First-principles data

- (11-20)-oriented ordered LiBa0.5Ca0.5P surface (space group P-3m1, trigonal), 6.6 Å film: HSE06 E_surf 0.78 J/m^2
- LuBiO3 (space group Pnma): GAM calculated smallest direct gap 3.152 eV
- NiMn3 (space group Fmmm, orthorhombic), cobalt substitutional on nickel, 1 in 8: PBEsol (remark: doubtful) a 4.943 Å, unit-cell parameter b 4.944 Å, lattice parameter c 13.84 Å, average distance from the impurity site to the 12 nearest atoms 2.454 Å, ΔV/V (per-atom volumes) -0.299 %
- ordered GaP0.625Sb0.375 (space group Pm, monoclinic), neutral gallium vacancy defect (site 5 of 8), 32-atom cell, from the pure elements: LDA (remark: doubtful: it includes the strain energy of another functional's geometry) E_f 3.11 eV
- Pt3CaB (space group P-6m2, hexagonal), carbon substitutional on boron, 1 in 6: PBEsol density of states N(E) averaged over approximately E_F ± 0.4 eV 0.247 states/eV per atom
- (110)-oriented AgAuMn surface (space group I4mm, tetragonal), 7.1 Å film: HSEsol calculated band gap E_g 0.00 eV
- (110)-oriented In2KClBr2 surface (space group I4/mmm, tetragonal), 9.6 Å film: PBEsol E_surf 0.10 J/m^2
- BiInMg2 (space group Pmmn, orthorhombic): PBEsol (remark: doubtful) density of states N(E) averaged over approximately E_F ± 0.2 eV 0.420 states/eV per atom